Crystal	Case	Method	Remark	Result
interstitial H in a-InGaZnO4 at a reduced density of 4.75 g/cm³	simulation cell of 168 atoms, sample ID 3	r2SCAN + transition-state theory	a learned potential made the glass; the activation energy is too high, to judge by measurements	activation energy Ea for diffusion of the defect with charge +1 between 100 and 400 °C 1.53 eV; log D0 (base 10, D0 in cm²/s) from the Arrhenius relation D = D0 exp(-Ea/kT), q = +1, 100 to 400 °C -1.4
O vacancy in amorphous In–Ga–Zn–O with a cation ratio In:Ga:Zn of 1:2:1	simulation cell of 171 atoms, sample ID 3	r2SCAN + transition-state theory	a learned potential made the glass; not checked against measurements; corrected for the glass's own relaxation	activation energy Ea for diffusion of the defect with charge +2 between 100 and 400 °C 1.53 eV; log D0 (base 10, D0 in cm²/s) from the Arrhenius relation D = D0 exp(-Ea/kT), q = +2, 100 to 400 °C -1.2
interstitial H in amorphous In-Ga-Zn oxide (In:Ga:Zn = 3:2:1)	174-atom sample no. 7	HISS + transition-state theory with r2SCAN prefactors	a learned potential made the glass; the activation energy is too high, to judge by measurements	activation energy Ea for diffusion of the defect with charge +1 between 100 and 400 °C 1.39 eV; log D0 (base 10, D0 in cm²/s) from the Arrhenius relation D = D0 exp(-Ea/kT), q = +1, 100 to 400 °C -1.1
amorphous gallium zinc oxide (Ga:Zn = 5:1 in atomic ratio) with interstitial hydrogen	mean of the samples	DD-PBE0 + transition-state theory with r2SCAN prefactors	a learned potential made the glass; the activation energy is too high, to judge by measurements	activation energy Ea for diffusion of the defect with charge +1 between 100 and 400 °C 1.36 eV
O vacancy in amorphous In–Ga–Zn–O with a cation ratio In:Ga:Zn of 1:3:2	simulation cell of 168 atoms, sample ID 5	HISS + transition-state theory with r2SCAN prefactors	a learned potential made the glass; not checked against measurements	activation energy Ea for diffusion of the defect with charge +2 between 100 and 400 °C 1.67 eV; log D0 (base 10, D0 in cm²/s) from the Arrhenius relation D = D0 exp(-Ea/kT), q = +2, 100 to 400 °C -1.0